Calculated properties

## bare TiN(100) vs. a-SiO$_{2}$, σ(OH) = 4.1 nm⁻², initial uptake of MoCl5 after the inhibitor dichlorodimethylsilane (100 Pa; a full layer wherever it stays), precursor at 10 Pa
transition-state theory on optB88-vdW//r2SCAN+rVV10 (no better than guessing on published processes) results
remark: r2SCAN+rVV10 missed its lab check on sticking probabilities; first steps on ideal surfaces, not a film's selectivity; one patch of a glass that a learned potential made; the slab has a lower form; this approach missed its lab check on selectivity; uptake on SiO2 may be too low; uptake on TiN(100) may be too high
log10 of the uptake rate on TiN(100) over that on SiO2 (250 °C): 0.0
log10 of the uptake rate on TiN(100) over that on SiO2 (400 °C): 10.7